Computed values

r²SCAN+D3(BJ)+SOC predicts that Ga substituting for In in Mg2Ag3In (Cmmm) (25% Ga) has a near-Fermi-level density of states (DOS, window half-width ≈ 0.4 eV) of 0.244 states/eV per atom.

r²SCAN-L predicts that Co3 Fe3 Mn1 (Fmm2) has a near-Fermi-level density of states (DOS, window half-width ≈ 0.4 eV) of 0.924 states/eV per atom, a spin polarization near E_F of -15.47 % and a maximum local spin moment of 2.611 Bohr magnetons.

MS-B86bl predicts that V(Zn)⁰ (site 3 of 3) in Ag1 Al3 Y2 Zn4 (P-4m2) (supercell of 30 atoms) has a near-Fermi-level density of states (DOS, window half-width ≈ 0.4 eV) of 0.451 states/eV per atom.

SOGGA11 gives Si(C) in C1 Hf3 N4 Zr2 (I4mm) (1 of 5 replaced) a near-Fermi-level density of states (DOS, window half-width ≈ 0.4 eV) of 0.279 states/eV per atom.

DFT-r2SCAN predicts that Oᵢ⁰ in Al11 La1 Pd1 (P-1) (supercell of 26 atoms) has a near-Fermi-level density of states (DOS, window half-width ≈ 0.4 eV) of 0.359 states/eV per atom.

DFT-r2SCAN predicts that Zr(La)⁰ in Ge1 La1 Zr1 (P4/nmm) (supercell of 24 atoms) has a near-Fermi-level density of states (DOS, window half-width ≈ 0.4 eV) of 1.040 states/eV per atom.

mBEEF gives Ge(Si) in Ru1 Si1 Ti1 (Pnma) (1 of 8 replaced) a near-Fermi-level density of states (DOS, window half-width ≈ 0.4 eV) of 0.440 states/eV per atom.

DFT-PBEsol gives Zr4PtGa3 (Pmm2) a near-Fermi-level density of states (DOS, window half-width ≈ 0.4 eV) of 0.715 states/eV per atom.